DFT results

When Pb5HgO6 (C2/m) is calculated with DFT-r2SCAN, the density is 10.39 g/cm³, the lattice parameter a is 6.451 Å, the c lattice constant is 6.510 Å and the ⟨d_NN⟩ (Pb site, 6-fold coordination) is 2.650 Å.
We ran DFT-PBEsol on orthorhombic MgCa (Pnma) and found that its N(E) within ~0.2 eV of E_F is 0.718 states/eV per atom.
We ran DFT-HSE06 on monoclinic Ge6Si5C3 (Cm) (pressure: 8 GPa) (remark: doubtful) and found that its calculated band gap is 0.2 eV.
We ran OFR2 on Cu2Al (Immm) and found that its average volume per atom is 12 A^3/atom.
We ran MACE-MPA-0 (machine-learned potential) on trigonal CuNi2Ru3 (P3m1) and found that its formation enthalpy is 0.1 eV per atom.
We ran BLYP on tetragonal SnPd2Sc2 (P4/mbm) and found that its N(E) within ~0.2 eV of E_F is 0.619 states/eV per atom.
We ran DFT-r2SCAN on tetragonal Ga6AuCa (P4/mmm) (pressure: 5 GPa) and found that its relative volume change is -6.554 %.
We ran DFT-r2SCAN on rhombohedral In2AgCu2Co3 (R3m) and found that its N(E) within ~0.2 eV of E_F is 0.522 states/eV per atom, its degree of spin polarisation around E_F is -43.68 % and its largest on-site spin moment is 1.796 Bohr magnetons.